SiO2(101) surface in the α-cristobalite phase with a silanol number of 4.9 OH/nm² (single silanols), etch step (*NH)Si(CH3)3 + H2O(g) → *NH2 + Si(CH3)3(OH)(g) (H2O breaking the last Si-N back bond), 1.63 nm² cell
functional: r²SCAN+rVV10
remark: so low a frequency is only rough
lower bound on the magnitude of the TS imaginary frequency: 91 cm^-1

am-HfO2 with a surface OH concentration of 6.7 per nm², O atom (in C9H21O3Ti; bonded to C and Ti, and to Hf of the surface) of the adsorbed product of the step O-H* + Ti(OiPr)4 → O-Ti(OiPr)3* + iPrOH, coverage 0.84 per nm²
functional: HSE06 ΔSCF on r²SCAN+rVV10 geometries
remark: its lab check passed, but had no case like this; one small patch, and a learned potential made the glass; the product may have lower forms
O 1s binding energy (referenced to the vacuum level of the adsorbate-free surface, calibrated to one measured line): 535.55 eV
binding energy offset of the oxygen 1s photoemission peak from the substrate's own peak: 1.20 eV

RuCp2 adsorbed on bare amorphous Al2O3, coverage 0.90 per nm², intact
functional: r²SCAN+rVV10
remark: one small patch, and a learned potential made the glass; a bond of the surface opens
deformation energy of the substrate: 1.75 eV
adsorbate contribution to the deformation energy: 0.32 eV
interaction energy of the strained adsorbate and surface in the distortion/interaction analysis: -3.24 eV
non-local dispersion part of the adsorption energy: -0.55 eV